First-principles data

Compound & Symmetry & System & experiment & Theory & Remark & Result \\
\hline
a-In-Zn-O (cation ratio In:Zn = 1:5) & - & O atom (bonded to 4 Zn; 3.04 Å from the defect) at interstitial H (charge -1; as a hydroxyl; nearest metals In at 2.3 Å, Zn at 2.4 Å, Zn at 2.5 Å, Zn at 2.5 Å and Zn at 2.6 Å) & - & HSE06 on r2SCAN geometries & such values missed their lab check; a learned potential made the glass; metals trap two of the electrons, and in HSE06 such forms are almost never as stable as charge +1 & ¹⁷O quadrupole coupling C_Q (eQV_zz/h) -2.73 MHz \\
amorphous mixed oxide of indium, gallium and zinc in the atomic proportions 1:1:4 & - & O atom (bonded to 1 In, 1 Ga and 2 Zn; 3.96 Å from the defect) at interstitial H (charge +1; as a hydroxyl; nearest metals Zn at 2.5 Å, Zn at 2.5 Å, In at 2.6 Å, Zn at 2.7 Å and In at 2.7 Å) & - & HSE06 on r2SCAN geometries & such values missed their lab check; a learned potential made the glass; includes a lasting rearrangement of the glass & ¹⁷O quadrupole coupling C_Q (eQV_zz/h) 3.93 MHz \\
cuprite dicopper oxide & - & erbium substitutional on copper & - & r2SCAN with HSE06 band edges & spin-orbit coupling matters here, and is left out; the carriers probably lie mostly on the host's atoms; 4f levels left out & (2+/+) charge transition level above the VBM 1.51 eV; (2+/+) charge transition level below the CBM 0.52 eV \\
bare Mo(110) & - & reaction EtSH → C2H5S* + H* (EtSH = ethanethiol), 1.12 nm² cell & - & r2SCAN+rVV10 & not checked against measurements & adsorbed-product state energy with respect to the isolated reactants -3.67 eV \\
*N$_{2}$H$_{4}$ → *NH$_{2}$NH + *H on NH*-precovered Ir(111), 7.8 NH* nm⁻² & - & 1.03 nm² of surface per periodic cell & - & harmonic transition-state theory on r2SCAN+rVV10//rev-vdW-DF2 & the same calculation in rev-vdW-DF2 missed its lab check on clean surfaces' barriers; any barrier to entering the layer is left out & log10 γ (reaction probability per gas-phase collision with the surface, no blocking by the layer, 300 °C) -2.1 \\
gaseous Rh(allyl)⁻ & - & doublet, anion of: (allyl)rhodium & - & ωB97X-D3(BJ) & more diffuse functions might bind the anion more & ZPE correction 1.894 eV \\
H solute atom at the [001] symmetric tilt Σ5 (210) grain boundary in face-centred cubic Rh & - & solute coverage of one atom per 0.81 nm² & - & RPBE & the same calculation in r2SCAN missed its lab check & min E$_{seg}$ vs. interstitial solute in bulk Rh (E$_{seg}$ < 0: segregation favored) -0.39 eV \\
CuAu-I Ga$_{0.5}$Al$_{0.5}$As & - & antimony dopant on an aluminum site (SbAl), ordered alloy & - & HSE06 & - & nearest-neighbour distance d$_{NN}$ of Sb (neighbour: As), charge +2 2.59 angstrom; magnitude of the Sb displacement from its lattice site for defect charge +2 0.01 angstrom \\
initially bare Si0.5Ge0.5(100), with buckled dimers (p(2×2)), after adsorbing 4.9 F per nm² & - & reaction F(g) → F(surface), 1.23 nm² cell & - & rev-vdW-DF2//r2SCAN+rVV10 & r2SCAN+rVV10 missed its lab check on metals; a rebuilt layer, which a real surface needn't reach; one random arrangement of the alloy & average reaction energy from zero to this coverage -5.44 eV \\
a stack of WS2, MoS2 and WS2 (bottom to top) in AbA CaC AbA stacking & - & sites lettered from the bottom, anions in capitals, strained to a common lattice & - & r2SCAN+rVV10 & not checked against measurements & separation of the closest atomic planes of layers 1 and 2 (numbered bottom to top) 3.121 angstrom; separation of the closest atomic planes of layers 2 and 3 (numbered bottom to top) 3.121 angstrom \\
RhAl & Pm-3m & randomly placed Rh vacancies, 6.1 per 100 lattice sites, or 12% of the Rh sites & - & PBEsol & - & closest Rh···Rh contact 2.85 angstrom; smallest separation between any rhodium atom and its nearest aluminum neighbour 2.49 angstrom; closest Al···Al contact 2.69 angstrom \\
alpha-quartz silicon dioxide & P3$_{2}$21 & sodium at an interstitial site (Na$_{\mathrm{i}}$), overall spin moment 1 μB when the defect charge is 0, 0 μB when it is -1, metastable arrangement when it is 0 & - & HSE06 & one charge is never the lowest (negative U); such values missed their lab check & free-to-bound emission linewidth at 0 K (hole capture in charge state -1) 0.61 eV \\
amorphous InGaZnO4 of low density (5.53 g/cm³) & - & O atom (bonded to 1 In, 1 Ga and 1 Zn; 3.37 Å from the defect) at interstitial H (charge +1; as a hydroxyl; nearest metals Ga at 2.3 Å, In at 2.8 Å, In at 2.9 Å, In at 3.2 Å and In at 3.3 Å) & - & r²SCAN & such values missed their lab check; a learned potential made the glass & ¹⁷O quadrupole coupling C_Q (eQV_zz/h) 4.22 MHz; η$_{Q}$ 0.56 \\
cubic yttrium(III) oxide & - & yttrium vacancy (VY), charge -2, spin 1/2, on the Y site with 6 O at a mean 2.28 Å, about C1 symmetry, nucleus: Y with 6 O at 2.23 to 2.32 Å, 2.3 Å from the atom with the most spin & - & r2SCAN on HSE06 geometries & this charge is never the stable one & net spin within the atom's Voronoi cell -0.008 electrons \\
rutile-phase TiO$_{2}$ containing 2 Ga in place of Ti and 1 vacant O site per 8 formula units & - & lowest-energy ordering identified, epitaxial (001) film strained biaxially by +2%, P1, parent rutile axes with a ≤ b & - & LDA & not checked against measurements; undoped rutile TiO2 comes out much too soft; includes local shifts around the defects & average Ti polar off-centering along a 0.057 angstrom; average polar displacement of Ti along b 0.046 angstrom; average c-axis polar displacement of titanium atoms 0.073 angstrom \\
pentatitanium trisilicide (Ti$_{5}$Si$_{3}$) & P6$_{3}$/mcm & (10$\bar{1}$0) surface plane, outer planes as cut: Ti2/Ti2Si2/Ti2/Ti2 at depths of 0.0/1.6/3.2/3.8 Å & Ti5Si3 (P63/mcm): work function = 3.71 eV & r2SCAN+rVV10//rev-vdW-DF2 & not checked against measurements & vacuum work function 4.0 eV \\
MgO & Fm-3m & S on O's site, net spin 0 μB at charge +2 and 1 μB at charge +1 & - & HISS & - & ΔQ (+2/+1) 4.62 amu^½ Å; largest atomic displacement between the +2 and +1 charge states 0.80 angstrom \\
a-Ga-Zn-O (cation ratio Ga:Zn = 1:5) & - & H atom (neighbours Zn at 1.66 Å (which has 3 O), Zn at 1.72 Å (3 O); nearest O at 2.69 and 2.71 Å) at an O vacancy holding one H (charge 0; as H on metal; the missing O was bonded to 5 Zn; nearest metals Zn at 2.0 Å, Zn at 2.2 Å, Zn at 2.2 Å, Zn at 2.4 Å and Zn at 2.4 Å) & - & LAK on r2SCAN geometries & not checked against measurements; a learned potential made the glass; it may ionize in a larger cell; this form is never the stable one in HSE06 & ¹H isotropic hyperfine coupling constant 48.5 MHz; ¹H HFCC (smallest-magnitude principal component) 45.4 MHz; intermediate-magnitude principal value of the ¹H hyperfine tensor 45.9 MHz; largest-magnitude principal value of the ¹H hyperfine tensor 54.3 MHz \\
*SiIN(C(CH$_{3}$)(NCH$_{3}$))(CH$_{3}$) → *SiN(C(CH$_{3}$)(NCH$_{3}$))(CH$_{3}$) + *I on CoSi(100) (Co/Si-term.) & - & - & - & rev-vdW-DF2 & - & Si–I distance in the transition state, breaking bond 3.20 angstrom; magnitude of the imaginary vibrational wavenumber at the saddle point, slab kept rigid 23 cm-1; q$_{Bader}$(ads) at the TS -0.21 e; ΔZPE‡ (forward) -0.02 eV \\
interstitial H in amorphous In-Ga-Zn oxide (In:Ga:Zn = 1:3:6) & - & charge +1, as a hydroxyl whose O is bonded to Ga at 1.89 Å, Zn at 2.10 Å, Zn at 2.21 Å, with the next O 2.0 Å from H & - & r²SCAN & a learned potential made the glass; this method's wavenumbers just missed their lab check & harmonic wavenumber of the O–H stretching mode 3517 cm-1; length of the O–H bond 0.977 angstrom; Q$_{B}$(H) 0.61 e \\
substitutional As on one Si site 3.2 Å below the Si-terminated Mo$_{3}$Si(110) surface & - & - & - & rev-vdW-DF2 & - & As height above the topmost atoms of the clean surface -3.22 angstrom; As offset from the lattice site 0.01 angstrom; nearest-neighbor As–Mo distance 2.65 angstrom; partial charge on As from Bader analysis -0.75 e; largest atomic displacement in the host lattice 0.04 angstrom \\
4H-carborundum & - & zinc dopant on a silicon site (ZnSi), ground-state structure at each charge state q & - & DD-r2SCAN & the spin is unsure; not checked against measurements & lowest principal elastic dipole moment at charge 0 (positive sign: defect expands the lattice) 4.4 eV; middle principal value of the elastic dipole tensor P$_{ij}$ at q = 0 (positive = expands the crystal) 4.4 eV; largest principal value of the elastic dipole tensor in charge state 0 (positive for lattice expansion) 13.0 eV \\
silicon (space group Fd-3m) substitutionally doped with tin to 7.7×10²⁰ atoms/cm³ (1.56 atomic percent) & - & periodic neutral impurities, r2SCAN lattice of the undoped host, spin-orbit coupling neglected & - & LAK on r2SCAN geometries & not checked against measurements & VBM energy of the doped crystal relative to the pristine VBM, after alignment at the host cores 0.045 eV; Bloch spectral weight of the VB edge 97 %; Sn contribution to the valence band maximum 5.0 %; E$_{C}$(doped) − E$_{C}$(undoped) with the host cores aligned 0.000 eV; Bloch spectral weight of the CB edge 99 %; tin character of the conduction band edge 2.1 % \\
sinoite (disilicon dinitride oxide) & - & oxygen–vacancy complex (ON–VN), charge +1, spin 1/2, about C1 symmetry, nucleus: N with 3 Si at 1.71 to 1.74 Å, 4.7 Å from the atom with the most spin & - & HSE06 & this charge is never the stable one & smallest-magnitude principal value of the ¹⁴N hyperfine tensor 10.4 MHz; ¹⁴N principal hyperfine coupling constant (middle by magnitude) 10.6 MHz; largest-magnitude principal value of the ¹⁴N hyperfine tensor 19.9 MHz; core-polarization contribution to the ¹⁴N isotropic hyperfine coupling constant -2.82 MHz \\